Computed values

According to HSE06 at r²SCAN's lattice, the V_N-Be_Al associate in AlN (Cs-symmetric defect, net charge +1) has a mean Be–N distance (defect Be to 3 N neighbours) of 1.707 Å.